DFT results

Compound	Space group	System	Functional	Remark	Result
orthorhombic Ti2N2O	Cmc21, No. 36	-	DFT-PBEsol	-	V/N 16.2 Å^3/atom
Sc4CuAu3Ga4	Pm	-	DFT-PBEsol	-	E_form -0.72 eV per atom
cubic Ba3Co4Ge4	I-43m, No. 217	-	DFT-r2SCAN	-	a-axis length 7.665 Å
Ba3Zn2Ge4	-	(110) film, about 8 Å thick (on the ordered crystal's own axes), with Cd for the outermost Zn	DFT-HSE06	-	work function Φ 2.93 eV
Ba2Ag3ZnAl4	P-4m2	neutral Al vacancy (site 2 of 3), 40-atom cell, from the pure elements	DFT-r2SCAN	-	E_form 0.77 eV
Y3ScC2Se2	P3m1	(11-20) surface, 7.3 Å film	DFT-r2SCAN	-	surface formation energy 1.30 J/m²
tetragonal TiMo2Ga2(100) slab	P4/mbm, No. 127	t_film = 10.0 Å	DFT-PBEsol	-	mean density of states in a window of roughly ±0.2 eV centred on EF 0.744 states/eV per atom
NbCo3	R-3m	(0001) surface, 20.5 Å film	SevenNet-l3i5 (machine-learned potential)	-	surface formation energy 1.89 J/m²
hexagonal La3Pt2In3	P-62m, No. 189	-	DFT-r2SCAN	-	V/N 26.5 Å^3/atom
trigonal YGaN2	P3m1, No. 156	-	TM	-	me* 0.13 m_0
Ni2SiO4	Fd-3m	Ag substituting for Si, 1 in 4	PBEsol+DMFT	-	largest long-lived d-shell local moment in the paramagnetic state 1.851 μ_B; maximum instantaneous local moment of a d shell 1.897 μ_B
Hf4AlC2Se	P-6m2	neutral Se-on-C antisite, 32-atom cell, from the pure elements	MS-PBEl	doubtful: it includes the strain energy of another functional's geometry	E_form 2.22 eV
tetragonal CuSnSb2(110) slab	I-42d, No. 122	t_film = 6.5 Å	DFT-PBEsol	-	work function Φ 4.74 eV
hexagonal MnNi6Zn	P-6m2, No. 187	neutral V_Ni defect (site 1 of 2), 24-atom supercell	DFT-HSE06	-	mean density of states in a window of roughly ±0.4 eV centred on EF 0.267 states/eV per atom; spin polarization around the Fermi energy -18.79 %; total spin moment ms of the cell 24.14 μ_B; maximum local spin moment 4.013 μ_B
hexagonal NbMo3S2Se6	P-6m2, No. 187	Te_Se defect (site 3 of 3), sublattice concentration 1/18	r²SCAN+D3(BJ)	-	mean density of states in a window of roughly ±0.4 eV centred on EF 0.191 states/eV per atom
orthorhombic Pt5In2Ga	Pbam, No. 55	-	PET-OMat-S (machine-learned potential)	-	bulk modulus K 167 GPa